First-principles data

We ran HSE06+D3(BJ) on a neutral selenium-on-tin antisite defect (site 3 of 3) in S7 Se1 Sn3 Ta1 (P3m1, trigonal) (supercell of 36 atoms) and found that its N(E) within ~0.4 eV of EF is 0.152 states/eV per atom.
When a neutral Ru vacancy (12-fold site) in YRu6P4 (P-6m2) (33-atom cell) is calculated with BLYP (remark: doubtful: the average over energy may be far from the value at the Fermi level itself, and can even change the other way), the N(E) within ~0.4 eV of EF is 0.517 states/eV per atom.
When substitutional bromine on the tellurium site (4-fold site) in Te3 Ti1 Zr1 (P-1, triclinic) (sublattice concentration 1/18) is calculated with MS1, the N(E) within ~0.4 eV of EF is 0.678 states/eV per atom.
When a neutral strontium vacancy (8-fold site) in Al1 Mg3 Sr4 (P4/mmm, tetragonal) (supercell of 32 atoms) is calculated with HSE12, the N(E) within ~0.4 eV of EF is 0.646 states/eV per atom.
We ran DFT-PBEsol on substitutional zinc on the copper site (next to 2 Co, 6 Cu and 4 Ni) in Co1 Cu2 Ni1 (P2/m, monoclinic) (12.5% Zn doping) and found that its N(E) within ~0.4 eV of EF is 0.973 states/eV per atom, its DOS spin polarization near EF is -53.30 %, its total magnetization of the cell is 7.217 Bohr magnetons and its max. atomic spin moment ms is 1.551 Bohr magnetons.
We ran DFT (r2SCAN) on a neutral Sc-on-Cu antisite in Sc5Fe2Cu (Fmmm) (32-atom cell) and found that its N(E) within ~0.4 eV of EF is 1.004 states/eV per atom, its DOS spin polarization near EF is -21.05 %, its total magnetization of the cell is 9.353 Bohr magnetons and its max. atomic spin moment ms is 2.368 Bohr magnetons.
When a neutral V vacancy in TiVInC (P-3m1) (32-atom cell) is calculated with DFT-PBEsol, the N(E) within ~0.4 eV of EF is 0.471 states/eV per atom, the DOS spin polarization near EF is 0.39 %, the total magnetization of the cell is 0.494 Bohr magnetons and the max. atomic spin moment ms is 0.145 Bohr magnetons.
We ran DFT (LDA) on a neutral aluminum vacancy (11-fold site) in Ag2 Al8 Cu3 (Cmmm, orthorhombic) (supercell of 26 atoms) and found that its N(E) within ~0.4 eV of EF is 0.279 states/eV per atom.